Simulation summary

According to r²SCAN, diffusion of the Sc self-interstitial along the coincidence interface of Al3Sc(111) with N-terminated wurtzite AlN(000-1) (4:13 heterointerface supercell, azimuthal angle 13.9°, misfit strain of 3.2% and 3.2% accommodated in AlN) (remark: this method missed its lab check; an idealized interface; the defect's lowest form includes an antisite, and might come apart) has a point-defect segregation energy from bulk Al₃Sc (negative if exothermic) of -4.11 eV.

According to GGA-PBEsol, diffusion of the interstitial N along the coincidence interface of Al3Sc(111) with Ta-terminated WC-type TaN(0001) (1:4 heterointerface supercell, azimuthal angle 0°, misfit strain of -1.6% and -1.6% accommodated in TaN) (remark: the same calculation in r2SCAN missed its lab check; an idealized interface) has a point-defect segregation energy from bulk Al₃Sc (negative if exothermic) of -0.52 eV.